Simulation summary

Ca2Pt2Pd2P3 (space group I-4m2), (100) surface, 4.1 Å film; PBEsol; work function φ: 4.2 eV
ordered HfAs0.5P0.5(11-20) slab (space group R3m, rhombohedral), 9.1 Å thick; HSE06; work function φ: 4.0 eV
Nb4AuAlC2 (space group P-6m2), (11-20) surface, 7.8 Å film; PBEsol; work function φ: 3.7 eV
Pd5Sn(10-10) slab (space group R32, rhombohedral), 8.3 Å thick; PBEsol; work function φ: 4.8 eV
HfSnSSe3 (space group Pm, monoclinic), two-dimensional crystal, 1L; rVV10 (remark: doubtful); work function φ: 6.0 eV
ScPdP(001) slab (space group Pnma, orthorhombic), 14.9 Å thick; TASK; work function φ: 2.2 eV
Hf2TaSe6 (space group R-3, rhombohedral), two-dimensional crystal, 4 layers thick; r2SCAN+rVV10; work function φ: 5.0 eV
SrMgAgZn(11-20) slab (space group R3m, rhombohedral), 9.3 Å thick; PBEsol; work function φ: 3.4 eV
CrB-type VB(100) slab, 9.0 Å thick; LDA; work function φ: 4.4 eV
CaLa2As2(100) slab (space group P4/mbm, tetragonal), 8.0 Å thick; r²SCAN; work function φ: 3.0 eV
Hf3Ti2Se10 (space group C2/m), sheet, 2 layers; rVV10; work function φ: 5.5 eV
Fe3PtPd2(110) slab (space group Pmmm, orthorhombic), 6.5 Å thick; BEEF-vdW; work function φ: 5.0 eV
Zr3C2N, thin film exposing the (10-10) face, ~8 Å slab cut parallel to {211} of the cubic parent structure, with O occupying the outermost C sites; PBEsol; work function φ: 3.5 eV
CaPdNiP2 (space group I-4m2), (100) surface, 8.0 Å film; HSE06; work function φ: 3.9 eV
LaIrGe2, thin film exposing the (001) face, thickness ~9 Å, Cu replacing the outermost Ir atoms; BEEF-vdW; work function φ: 4.0 eV
HfAu5 (space group Cmmm), (010) surface, 12.0 Å film; HISS; work function φ: 5.0 eV
ZrPd5Ag2(100) slab (space group I4/mmm, tetragonal), 8.1 Å thick; HSE12; work function φ: 4.4 eV
In4GeS3(100) slab (space group I4/mmm, tetragonal), 13.9 Å thick; PBEsol; work function φ: 4.2 eV
RuPdGa2(110) slab (space group P4/mmm, tetragonal), 4.3 Å thick; r²SCAN; work function φ: 4.8 eV
CaRuCuSi2(100) slab (space group I-4m2, tetragonal), 9.9 Å thick; PBEsol; work function φ: 4.1 eV
Ru2Ni2Cu3(11-20) slab (space group R3m, rhombohedral), 6.4 Å thick; r²SCAN (remark: doubtful); work function φ: 4.4 eV
ScAlGe, thin film exposing the (100) face, ca. 8 Å thick, in the ordered crystal's own setting, outermost Al sites occupied by In; PBEsol; work function φ: 3.3 eV
ordered BiOCl0.5Br0.5, neutral missing Br atom (v_Br) in a sheet, -2% in-plane biaxial strain, 24-atom supercell; WC (remark: doubtful); work function φ: 4.5 eV
MnPdP(100) slab (space group P4/nmm, tetragonal), 7.3 Å thick; PBEsol; work function φ: 4.5 eV